Computed values

[DFT-HSE06] TiNb5Ta2C6 (space group Amm2): density of states within about 0.4 eV of the Fermi level = 0.346 states/eV per atom, energy of mixing from Ti3TaC3 and Nb3TaC3 in the Cmcm structure = -6.273 meV/atom
[r²SCAN+rVV10] tin(II) monofluorophosphate (SnPO3F) (space group P21/c), ultrathin sheet, 2 layers: ionization potential = 6.7 eV
[r²SCAN+rVV10] V6MnCo (space group P4/mmm), Ni_{Co}, 1 in 4: density of states within about 0.4 eV of the Fermi level = 0.847 states/eV per atom
[r²SCAN+rVV10] Fe2PtPdNi2(110) surface (space group P4/mmm), 11.1 Å film: net moment = 1.4 μB per atom
[DFT-r2SCAN] Sc3BC3 (space group P4/mmm), (110) surface, 9.3 Å film: work function = 3.7 eV
[DFT-HSE06] Ca2SnTe3(10-10) surface (space group P-3m1), 11.6 Å film: ionization potential = 4.0 eV
[r²SCAN+D3(BJ)-ATM] tantalum diarsenide (TaAs2) (space group C2/m), O_{i}⁰, 36-atom cell, As-rich: defect formation energy = -0.9 eV
[DFT-r2SCAN] Cd4ZnTe5 (space group Cm): lattice constant a = 15.16 Å, lattice constant b = 4.565 Å, lattice constant c = 11.21 Å
[DFT-HSE06] Ca2Au2PSb (space group P3m1), Bi_{Sb}, 1 in 9: substitution energy = 0.7 eV
[DFT-r2SCAN] In3Ga2P5(010) surface (space group Imm2), 10.1 Å film: ionization potential = 5.2 eV
[DFT-r2SCAN] TiIrCoAl (space group P4mm): volume = 13 Å³ per atom
[DFT-r2SCAN] Li2BaCaP2 (space group P-3m1): hole mass (harmonic mean over directions) = 0.277 m_e